## Zr4AuIn3 [P4/mmm, no. 123]
vdW-DF2 results
atomic volume: 23 Å³/atom

## GaIn4As3P2 [R3m]
DFT-HSE06 results
electron effective mass: 0.05 m0

## ScAl3N4 [Amm2], at 8 GPa
mTASK results
theoretical minimum vertical band gap: 4.729 eV

## KCaI2Br [P1]
r2SCAN+rVV10 results
electron effective mass: 0.34 m0

## ordered Rb1.75Li0.25O [P-43m, no. 215]
DFT (LDA) results
remark: doubtful: it includes the strain energy of another functional's geometry
ΔH_mix relative to Li2O (Fm-3m) and Rb2O (Fm-3m): 140.8 meV per atom

## Ag2CuTaTe4 [P-42m, no. 111]
r2SCANh results
atomic volume: 31 Å³/atom

## Zr3Sc3Ru2Rh4 [I4/mmm]
DFT-r2SCAN results
theoretical bandgap: 0.0 eV

## MgAuCu2 [I-4m2, no. 119]
DFT-PBEsol results
orientationally averaged ρλ figure of merit: 8.185 10⁻¹⁶ Ω m²
ρλ perpendicular to the c-axis: 8.494 10⁻¹⁶ Ω m²
ρλ figure of merit for c-axis transport: 7.629 10⁻¹⁶ Ω m²
polycrystalline Poisson's ratio ν (Hill average): 0.360

## RbNaLi2S2 [P4mm, no. 99]
PET-OMat-S (machine-learned potential) results
lowest q = 0 optical phonon frequency ν_opt (minus sign if imaginary): 79.46 cm-1

## Mg2HfZrN4 [P2/m], +3.6% biaxial strain in the (010) plane
DFT-PBEsol results
atomic volume: 12 Å³/atom

## TiMo3N4 [P-6m2, no. 187]
r2SCAN-L results
mean density of states in a window of roughly ±0.2 eV centred on E_F: 0.460 states/eV per atom

## W2N [P63/mmc]
DFT-r2SCAN results
ρ(300 K): 23 μΩ-cm
observed: W2N (β, Fm-3m): resistivity 71 μΩ cm (298 K)